| formula | space group | case | functional | remark | result |
|---|---|---|---|---|---|
| cleavage of Si₃H₈* into SiH₃SiHSiH₃* and H* on the (100) face of Co/Si-terminated CoSi predosed with 3.2 Me-amd per square nanometre | - | 1.56 nm² cell, Me-amd: N,N'-dimethylacetamidinate | r²SCAN+rVV10//rev-vdW-DF2 | the same calculation in rev-vdW-DF2 missed its lab check on clean surfaces' barriers; it may split as it lands; the layer has a lower arrangement that the search missed; the barrier may be far too high, as the path may not begin at the reactant's lowest pose; the slab's lower magnetic state isn't used | activation barrier from the adsorbed reactant 0.75 eV |
| splitting of surface-bound H₂O into surface-bound OH and H on the rhodium (211) surface already carrying 1.7 cyclopentadienyl ligands per square nanometer | - | 1.78 nm² cell | rev-vdW-DF2 | the search may have missed a lower arrangement of the layer | O-H distance in the transition state (breaking bond) 1.54 Å; magnitude of the transition state's imaginary frequency (rigid slab) 756 cm-1; net Bader charge on the adsorbate in the transition state -0.29 e; zero-point correction to the forward barrier -0.18 eV |
| W | Pm-3n | Ir migration by the interstitial mechanism | PBEsol on r²SCAN geometries | not checked against measurements; activation energies built on it missed their lab check | migration barrier (in all three dimensions) 0.47 eV |
| In in place of one Ti atom 0.6 Å below the Si/Ti-terminated C54-TiSi2(131) surface | - | axes a < b < c, In relaxes off the site | r²SCAN+rVV10 on rescaled rev-vdW-DF2 geometries | the same calculation in rev-vdW-DF2 missed its lab check on pure metals | substitution energy (In taken from gaseous InH3 minus 3/2 H2, Ti returned to solid Ti) 0.37 eV; segregation energy (from the like site 4.6 Å deep, negative if this site is favored) -1.50 eV |
| [MoO₃(C₆H₄O₂)]²⁻(aq) + C₆H₆O₂(aq) ⇌ [MoO₂(C₆H₄O₂)₂]²⁻(aq) + H₂O | - | ligand, in any protonation state: catecholate | r²SCAN-D4/SMD//B3LYP-D4 with 12 explicit outer waters | not checked against measurements, and ωB97M-V/SMD's mean absolute error on binding constants is 2.5 log units | log10 of the equilibrium constant at 25 °C 7.9 |
| gaseous InCl3(NCMe) | - | name: (acetonitrile)trichloroindium | G0W0@ωB97X-D3(BJ)//ωB97X-D3(BJ) | - | binding energy of occupied level 1 (counted from the highest, with levels of like energy grouped) 11.0 eV |
| amorphous indium gallium zinc oxide with an atomic ratio of In:Ga:Zn = 2:1:3 | - | Ga atom (bonded to 4 O at 1.82 to 1.89 Å) (the lower in coupling of 2 such), defect-free, quenched sample 3 | r²SCAN with semicore states | such values missed their lab check; a learned potential made the glass | quadrupole coupling C_Q of ⁷¹Ga -24.0 MHz |
| a bilayer of GaSe-type GaInSe2 (Se-Ga-In-Se from the bottom) on GaSe-type GaInSe2 (Se-In-Ga-Se from the bottom) sliding from AbbA BccB to AbbA CaaC stacking | - | sites lettered from the bottom, anions in capitals | rev-vdW-DF2 | not checked against measurements; sensitive to the choice of valence shells | energy of a shear domain wall (Frenkel-Kontorova model) 0.660 eV/nm; energy of a tensile domain wall (Frenkel-Kontorova model) 1.077 eV/nm; width of a tensile domain wall (Frenkel-Kontorova model) 5.90 nm |
| the gas-phase abstraction MoOCl4 + GeH3 → MoOCl3 + GeH3Cl | - | - | PBE0-D3(BJ)//ωB97X-D3(BJ) | the same calculation in ωB97M-V missed its lab check on transition metals' reaction enthalpies | reaction enthalpy at 298 K -203.6 kJ/mol |
| gaseous Se(SH)2 | - | name: bis(sulfanyl)selenium | G0W0@ωB97X-D3(BJ)//ωB97X-D3(BJ) | - | binding energy of occupied level 7 (counted from the highest, with levels of like energy grouped) 15.2 eV |
| argutite (germanium dioxide) | - | Pt(Ge) defect, charge +1, spin 1/2, about D2h symmetry | PBEsol on HSE06 geometries | - | net spin on all the Ge atoms -0.01 electrons; net spin on all the O atoms 0.69 electrons; net spin on all the Pt atoms 0.32 electrons |
| Cu(100) (clean surface) | - | ordered monolayer of the phosphonic acid C11H26NO3P (R-PO(OH)2 → RPO3H* + ½ H2, R = 11-aminoundecyl) | BEEF-vdW on rev-vdW-DF2 geometries | this kind of calculation missed its lab check; at one density or more, a proton has passed between the heads, so the equation gives their average form | packing density with the lowest energy per molecule (out of 3.94, 4.51 and 5.26) 4.51 molecules/nm² |
| CoTi | Pm3̄m, #221 | migration of the C interstitial | r²SCAN + harmonic transition-state theory | not checked against measurements; run without spin, though r2SCAN and PBEsol would make the crystal ferromagnetic; the whole cell distorts at a saddle, so it may depend much on the cell's size; reaching this path from the most stable site may cost more | log10 of the diffusivity in m²/s (100 °C) -21.6; log10 of the diffusivity in m²/s (400 °C) -14.4; log10 of the diffusivity in m²/s (800 °C) -11.0; activation energy of diffusion (Arrhenius slope at 400 °C) 1.21 eV; log10 of the diffusion prefactor D0 in m²/s (400 °C) -5.3 |
| adsorbate-free Al (111) facet | - | surface Al atom (bonded to 8 Al, and to Co of the adsorbate; 0.2 Å above the adsorbate-free surface's top heavy atom) beside the adsorbed product of the step CoCp2 → Co(C5H5)* + C5H5*, coverage 0.91 per nm² | r²SCAN+rVV10 | the product may have lower forms | shortest bond length Al-Al 2.75 Å; longest bond length Al-Al 2.96 Å; bond length Al-Co (to the adsorbate) 2.65 Å |
| scandium-doped Hf₀.₇₅Zr₀.₂₅O₂, antipolar orthorhombic phase (Pbca), 6.25% of cation sites doped, 1.56% of oxygen sites vacant as compensation | - | stress-free, one quasi-random Hf23Zr7Sc2O63 cell | r²SCAN+rVV10 | - | mean Bader charge of Sc 2.11 e; mean Bader charge of Hf 2.73 e; mean Bader charge of Zr 2.69 e; mean Bader charge of O -1.36 e |
| F on N's site with added H near the interface of SiO2 on the polar faces of GaN | - | 3.2 Å into the GaN from interface 1, the Ga face, (0001), of GaN against SiO2 | TASK | one site in one model; a metastable level in HSE06; an unsure charge correction; its depth differs with its charge; the same calculation in HSE06 missed its lab check | transition level above valence band of GaN (+3/+2) 2.63 eV |